{"formula": "amorphous In-Ga-Zn-O (In:Ga:Zn = 3:1:1)", "case": "O atom (of a hydroxyl; neighbours In at 2.21 Å (which has 6 O), In at 2.23 Å (6 O), In at 2.29 Å (6 O); H at 0.972 Å; 0.97 Å from the defect) at interstitial H (charge +1; as a hydroxyl; nearest metals In at 2.6 Å, In at 2.6 Å, In at 2.6 Å, Ga at 2.7 Å and In at 2.8 Å)", "xc": "HSE06 ΔSCF on r2SCAN geometries", "remark": "a learned potential made the glass; includes a lasting rearrangement of the glass; without the cell's charged background, about 0.2 eV higher per unit of positive charge", "O 1s BE shift vs. mean O BE of the defect-free film [eV]": 1.75}
{"formula": "amorphous indium gallium oxide with an atomic In:Ga ratio of 1:1", "case": "O atom (neighbours Ga at 1.85 Å (which has 4 O), In at 2.00 Å (5 O), In at 2.03 Å (5 O); 2.68 Å from the defect) at an O vacancy holding one H (charge +1; as H on metal; the missing O was bonded to 3 In and 1 Ga; nearest metals Ga at 1.9 Å, In at 2.3 Å, In at 2.6 Å, In at 2.7 Å and Ga at 3.6 Å)", "xc": "LAK ΔSCF on r2SCAN geometries", "remark": "not checked against measurements; a learned potential made the glass; without the cell's charged background, about 0.2 eV higher per unit of positive charge", "O 1s BE shift vs. mean O BE of the defect-free film [eV]": 0.38}
{"formula": "bare SnO2 rutile (110) surface", "case": "O atom (in CHO2; bonded to C, and to Sn of the surface; one of 2 alike) of reacted HCOOH (split into CHO2 (on Sn) and H (on O)), coverage 0.78 per nm²", "xc": "HSE06 ΔSCF on r2SCAN+rVV10 geometries", "remark": "not checked against measurements; other products may be lower", "O 1s BE shift (reference: O attached to C in HCOOH vapor) [eV]": 0.05}
{"formula": "amorphous In-Ga oxide (In:Ga = 3:1)", "case": "O atom (of a hydroxyl; neighbours In at 2.29 Å (which has 6 O), In at 2.40 Å (6 O), In at 2.44 Å (6 O); H at 0.981 Å; 0.98 Å from the defect) at interstitial H (charge +1; as a hydroxyl; nearest metals In at 2.5 Å, In at 2.7 Å, In at 2.9 Å, In at 3.2 Å and In at 3.3 Å)", "xc": "LAK ΔSCF on r2SCAN geometries", "remark": "a learned potential made the glass; without the cell's charged background, about 0.2 eV higher per unit of positive charge", "O 1s BE shift vs. mean O BE of the defect-free film [eV]": 1.51}
{"formula": "amorphous gallium zinc oxide with an atomic Ga:Zn ratio of 5:1", "case": "O atom (neighbours Ga at 1.86 Å (which has 4 O), Ga at 1.90 Å (4 O), Ga at 1.94 Å (3 O); 2.88 Å from the defect) at an O vacancy with one H 2.2 Å away (charge -1; as H on metal; the missing O was bonded to 2 Ga and 1 Zn; the metals nearest to the vacant site are Ga at 1.6 Å, Ga at 1.7 Å, Zn at 2.4 Å, Ga at 3.0 Å and Ga at 3.1 Å)", "xc": "HSE06 ΔSCF on r2SCAN geometries", "remark": "not checked against measurements; a learned potential made the glass; metals trap two of the electrons; without the cell's charged background, about 0.2 eV higher per unit of positive charge", "O 1s BE shift vs. mean O BE of the defect-free film [eV]": 0.45}
{"formula": "amorphous HfO2/amorphous SiO2 stack sandwiched between TiN(001) electrodes with 1.7 additional oxygen atoms/nm²", "case": "O atom (bonded to 3 Hf at 2.07 to 2.45 Å and 1 Ti at 2.10 Å; 3.3 Å from the defect's centre; 2.0 Å into the amorphous HfO2 from the electrode's outer plane) at interstitial H (4.0 Å into the amorphous HfO2 from the electrode's outer plane) in a stack", "xc": "LAK ΔSCF on r2SCAN geometries", "remark": "atoms' shifts narrowly missed their lab check; one small model of the interface; the stack has a lower, rebuilt form; includes a wider rearrangement of the stack; the shift's zero is unsure by a few tenths of an eV", "ΔE_B(O 1s) relative to the mean E_B 3 to 5.5 Å from the metal in amorphous HfO2 without the defect [eV]": -0.34}
{"formula": "bare C54-TiSi2(001)", "case": "O atom (bonded to Mo, and to Ti of the surface) of intact adsorbed MoOCl4, coverage 0.64 per nm²", "xc": "RPBE ΔSCF on r2SCAN+rVV10 geometries", "remark": "not checked against measurements; the thin slab distorts; the surface is metastable, as it has a lower form; partly dissociated, with a bond stretched by over 18%; at best metastable, as a reacted form is lower", "O 1s BE shift (after adding the work function of the surface without adsorbates, reference: O attached to Mo in MoOCl4 vapor) [eV]": -5.90}
{"formula": "amorphous gallium zinc oxide with an atomic Ga:Zn ratio of 1:1", "case": "O atom (neighbours Ga at 1.88 Å (which has 4 O), Zn at 1.95 Å (4 O), Zn at 2.08 Å (4 O), Zn at 2.14 Å (4 O); 2.4 Å from the defect) at interstitial H (charge -1; as H on metal; nearest metals Zn at 1.6 Å, Zn at 1.8 Å, Ga at 3.1 Å, Ga at 3.1 Å and Zn at 3.3 Å)", "xc": "LAK ΔSCF on r2SCAN geometries", "remark": "not checked against measurements; a learned potential made the glass; usually not the lowest form at this charge; without the cell's charged background, about 0.2 eV higher per unit of positive charge", "O 1s BE shift vs. mean O BE of the defect-free film [eV]": -0.48}
{"formula": "HfO2-on-SiO2 dielectric stack on the (001) surface of silicon", "case": "O atom (bonded to 2 Si at 1.65 to 1.66 Å with an angle of 145°; 1.7 Å from the defect's centre; 0.1 Å into the Si from the Si/SiO2 interface at the channel's upper face) at a Si dangling bond (backed by two Si and one O) (charge 0; spin moment 1 μB; 0.6 Å into the Si from the Si/SiO2 interface at the channel's upper face) in a stack", "xc": "PBEsol ΔSCF on HSE06 geometries", "remark": "atoms' shifts narrowly missed their lab check; one small model of the interface; the mean of any spin-split line", "ΔBE (O 1s, same atom, with defect minus without) [eV]": -0.12}
{"formula": "amorphous HfO2 on amorphous In3GaZn2O8", "case": "O atom (bonded to 1 H at 0.98 Å, 1 Zn at 1.99 Å and 1 Hf at 2.12 Å; bonded to the added H; 0.1 Å into the amorphous HfO2 from the interface) at an O vacancy with added 2 H (charge +4; at the interface) in a stack", "xc": "PBEsol ΔSCF on HSE06 geometries", "remark": "atoms' shifts narrowly missed their lab check; one small model of the interface; includes a wider rearrangement of the stack; the passivant doesn't stay bonded at the defect", "O 1s binding energy shift relative to the average inside the defect-free amorphous HfO2 [eV]": 1.99, "initial-state (IS) core-level shift ΔE_IS of O 1s, with the mean binding energy inside the defect-free amorphous HfO2 taken as zero [eV]": 1.61, "core-hole screening part of the oxygen 1s XPS peak shift from the mean position inside the defect-free amorphous HfO2 layer [eV]": 0.38}
{"formula": "wurtzite BeO", "sg": "#186", "case": "boron-vacancy pair (B_Be–Vac_Be), charge -1, atom: O with 1 B at 1.42 Å and 2 Be at 1.62 Å, 1.4 Å from the defect", "xc": "r2SCAN ΔSCF", "remark": "such values missed their lab check", "ΔE_B(O 1s) relative to the perfect crystal [eV]": -0.67, "initial-state O 1s binding-energy shift with respect to the pristine crystal [eV]": -0.82, "screening contribution to the O 1s binding-energy shift with respect to the pristine crystal [eV]": 0.15}
{"formula": "amorphous In-Ga-Zn-O (In:Ga:Zn = 1:3:6)", "case": "O atom (of a hydroxyl; neighbours Zn at 1.94 Å (which has 5 O), In at 2.19 Å (4 O), Ga at 2.32 Å (5 O); H at 0.988 Å; 0.99 Å from the defect) at interstitial H (charge -1; as a hydroxyl; nearest metals Zn at 2.4 Å, Zn at 2.4 Å, Ga at 2.6 Å, In at 2.7 Å and Ga at 3.0 Å)", "xc": "HSE06 ΔSCF on r2SCAN geometries", "remark": "a learned potential made the glass; metals trap two of the electrons, and in HSE06 such forms are almost never as stable as charge +1; includes a lasting rearrangement of the glass; without the cell's charged background, about 0.2 eV higher per unit of positive charge", "O 1s BE shift vs. mean O BE of the defect-free film [eV]": 0.34}
{"formula": "amorphous In-Zn oxide (In:Zn = 2:1)", "case": "O atom (neighbours In at 2.10 Å (which has 3 O), In at 2.10 Å (5 O), In at 2.24 Å (6 O); 2.3 Å from the defect) at an O vacancy (charge 0; the missing O was bonded to 4 In; nearest metals In at 1.4 Å, In at 2.0 Å, In at 2.4 Å, In at 2.8 Å and Zn at 3.7 Å)", "xc": "r2SCAN ΔSCF", "remark": "not checked against measurements; a learned potential made the glass", "O 1s BE shift vs. mean O BE of the defect-free film [eV]": -0.16}
{"formula": "amorphous SiO2 with 4.1 OH per nm²", "case": "O atom (in ClOV; bonded to V; accepting an H bond from O) of the adsorbed product of the step O-H* + O-VOCl2* → (O)2VOCl* + HCl (earlier: VOCl3 binds at O-H and loses Cl as HCl), coverage 0.69 per nm²", "xc": "PBEsol ΔSCF on r2SCAN+rVV10 geometries", "remark": "not checked against measurements; one small patch, and a learned potential made the glass; the surface is metastable, as it has a lower form; the product may have lower forms", "O 1s BE shift (reference: O attached to V in VOCl3 vapor) [eV]": -0.94}
{"formula": "SiO2 on (001) silicon", "case": "O atom (bonded to 2 Si at 1.61 to 1.62 Å with an angle of 132°; 4.5 Å from the defect's centre; 0.5 Å into the amorphous SiO2 from the interface) at In on Si's site with added H (charge 0; 3.2 Å into the Si from the interface) in a stack", "xc": "PBEsol ΔSCF on HSE06 geometries", "remark": "atoms' shifts narrowly missed their lab check; one small model of the interface", "O 1s binding energy shift relative to the average inside the defect-free amorphous SiO2 [eV]": -0.85, "initial-state (IS) core-level shift ΔE_IS of O 1s, with the mean binding energy inside the defect-free amorphous SiO2 taken as zero [eV]": 0.00, "core-hole screening part of the oxygen 1s XPS peak shift from the mean position inside the defect-free amorphous SiO2 layer [eV]": -0.85}
{"formula": "amorphous Al2O3 on amorphous In3GaZn2O8", "case": "O atom (bonded to 1 Al at 1.77 Å and 2 In at 2.07 to 2.15 Å; 2.5 Å from the defect's centre; 2.0 Å into the amorphous In3GaZn2O8 from the interface) at an O vacancy with added S (charge +4; 1.3 Å into the amorphous In3GaZn2O8 from the interface) in a stack", "xc": "HSE06 ΔSCF", "remark": "atoms' shifts narrowly missed their lab check; one small model of the interface; includes a wider rearrangement of the stack; atoms move off their sites; the passivant doesn't stay bonded at the defect", "ΔBE (O 1s, same atom, with defect minus without) [eV]": 1.55}